Calculations on Al(iPr-amd)Cl2 adsorbed on Al/Cu-terminated θ-CuAl2(101) (iPr-amd: N,N'-diisopropylacetamidinate) with rev-vdW-DF2 yield a longest Al–N bond in the adsorbed species of 2.16 Å, a longest C–N bond in the adsorbed species of 1.51 Å and a longest Al–Cl bond in the adsorbed species of 2.65 Å.